Computed values

formula & system & functional & remark & result \\
\hline
polar orthorhombic HfO$_2$ with Sn substituting for 25% of the cations & stress-free, one quasi-random Hf24Sn8O64 cell & r2SCAN+rVV10 & - & ECN of Sn 6.3; mean bond length of tin atoms 2.106 Å; ECN of Hf 6.7; mean bond length of hafnium atoms 2.128 Å; ECN of O 3.3; mean bond length of oxygen atoms 2.122 Å \\
Sn-substituted rutile TiO$_2$ (1 Sn_Ti per 16-f.u. cell) & stress-free, space group Fmmm & r2SCAN+rVV10 & not checked against measurements & ECoN(Sn) 6; largest tin shift from the ideal position 0.00 Å; largest oxygen shift from the ideal position 0.09 Å \\
Sn-doped t-HfO$_2$ (P42/nmc, 6.25% Sn on cation sites) & clamped to the polar phase's (111) plane at 0% biaxial strain, in its own lowest orientation, one quasi-random Hf30Sn2O64 cell & r2SCAN+rVV10 & the tetragonal cell is distorted, and is tetragonal only on average & ECN of Sn 5.7; mean bond length of tin atoms 2.059 Å; ECN of Hf 6.4; mean bond length of hafnium atoms 2.126 Å; ECN of O 3.2; mean bond length of oxygen atoms 2.123 Å \\
Sn-substituted rutile TiO$_2$ (1 Sn_Ti per 8-f.u. cell) & (110) film clamped to the lattice of RuO2, space group C2/m & r2SCAN+rVV10 & not checked against measurements & ECoN(Sn) 5.9; largest tin shift from the ideal position 0.00 Å; largest oxygen shift from the ideal position 0.09 Å \\
polar orthorhombic (Pca21) Hf0.5Zr0.5O2 with Sn on 18.8% of the cation sites & stress-free, one quasi-random Hf13Zr13Sn6O64 cell & r2SCAN+rVV10 & - & ECN of Sn 6.2; mean bond length of tin atoms 2.102 Å; ECN of Hf 6.7; mean bond length of hafnium atoms 2.129 Å; ECN of Zr 6.7; mean bond length of zirconium atoms 2.143 Å \\
Sn-alloyed SrTiO$_3$ perovskite with 3 Sn on the Ti sublattice per 8 formula units & one quasi-random cell, stress-free, space group P1 & r2SCAN+rVV10 & not checked against measurements & ECoN(Sn) 6; largest tin shift from the ideal position 0.02 Å; avg. bond distance for Ti 1.955 Å; shortest bond distance involving titanium 1.884 Å; ECoN(Ti) 5.8; largest titanium shift from the ideal position 0.09 Å \\
tetragonal (P42/nmc) Hf0.5Zr0.5O2 with Sn on 6.25% of the cation sites and uncompensated vacancies on 3.12% of the O sites & stress-free, one quasi-random Hf15Zr15Sn2O62 cell & r2SCAN+rVV10 & - & ECN of Sn 4.2; mean bond length of tin atoms 2.194 Å; ECN of Hf 6.3; mean bond length of hafnium atoms 2.128 Å; ECN of Zr 6.6; mean bond length of zirconium atoms 2.145 Å \\
Sn-substituted rutile TiO$_2$ (1 Sn_Ti per 8-f.u. cell) & (001) film at -2% biaxial strain, space group Immm & r2SCAN+rVV10 & not checked against measurements; functionals give different space groups & ECoN(Sn) 6; largest tin shift from the ideal position 0.00 Å; largest oxygen shift from the ideal position 0.09 Å \\